Simulation summary

According to r2SCAN+SOC, cubic CrFe3 in No. 221 (remark: doubtful) has a net magnetization of 0.95 μB/atom. According to r2SCAN+D3(BJ), trigonal HfZr2Se6 in No. 163 (+1% biaxial strain in the (0001) plane) has a harmonic mean of the directional hole effective masses of 0.538 m₀, an E_strained − E_unstrained of 2.108 meV/atom and an average in-plane stress (tensile positive) of 1.369 GPa. At the HSE06 hybrid DFT level, tetragonal Cs2SnH5F in No. 107 shows a calculated bandgap of 3.22 eV. At the r2SCAN meta-GGA level, trigonal IrCo4Ag in No. 156 shows a speed of sound (shear waves, polycrystal) of 2.297 km/s and a Debye characteristic temperature from elastic data of 330.7 K.